{"compound": "MnFe2Ni3(101) slab", "space_group": "No. 123", "system": "slab thickness = 7.2 Å", "method": "SCAN+rVV10", "magnetization M [μB per atom]": 1.96}
{"compound": "ZrFeZn4", "space_group": "No. 216", "system": "neutral vacancy on the Zr sublattice (V_{Zr}), 24-atom supercell, elemental reference states", "method": "TM", "remark": "doubtful: the cell isn't fully relaxed", "ΔEf [eV]": 2.65}
{"compound": "Sr2FeTaO6", "space_group": "Fm-3m", "system": "neutral O vacancy, 30-atom cell, from the pure elements", "method": "r²SCAN", "remark": "not the ground state; doubtful: the run may have ended in a false, metastable or unconverged electronic or spin state", "ΔEf [eV]": 4.96}
{"compound": "Pt2CuAl", "space_group": "No. 123", "system": "neutral Pt on the Al site (Pt_{Al}), 32-atom simulation cell", "method": "PBEsol", "DOS near EF (about ±0.4 eV) [states/eV per atom]": 0.334}
{"compound": "Ti4AuZnC2", "space_group": "No. 187", "system": "Al-on-Zn substitution (Al_{Zn}), 1-in-4 replacement", "method": "SevenNet-0 (machine-learned potential)", "ΔE_sub [eV]": -0.36}
{"compound": "Pt3Pd2", "system": "(110) film, about 8 Å thick ({100} on the underlying cubic axes), with Ni for the outermost Pd", "method": "r²SCAN", "DOS near EF (about ±0.2 eV) [states/eV per atom]": 1.117, "electron spin polarization in an energy window around EF [%]": -30.26, "maximum local spin moment [μB]": 1.244}
{"compound": "NdTeCl", "system": "slab cut parallel to the (001) plane, thickness: approx. 8 Å", "method": "PBEsol+SOC", "magnetization M [μB per atom]": 0.99}
{"compound": "CeAgSi2", "space_group": "Cmcm", "system": "(001) surface, 8.3 Å film", "method": "PBEsol", "magnetization M [μB per atom]": 0.17}
{"compound": "Ag2AlGaTe4", "space_group": "No. 82", "method": "HSE06", "remark": "doubtful: it includes the strain energy of another functional's geometry", "formation energy referenced to the I-42d phases of AgAlTe2 and AgGaTe2 [meV/atom]": 0.690}
{"compound": "MgZn4S3Te2(11-20) slab", "space_group": "No. 160", "system": "slab thickness = 6.0 Å", "method": "HSE06", "calculated smallest direct gap [eV]": 3.095}
{"compound": "WRhAl2", "space_group": "No. 65", "method": "WC", "DOS near EF (about ±0.4 eV) [states/eV per atom]": 0.547}
{"compound": "RhTeBr", "space_group": "No. 12", "system": "2D form, thickness of 2 layers", "method": "TASK", "electron affinity (EA) [eV]": 3.99}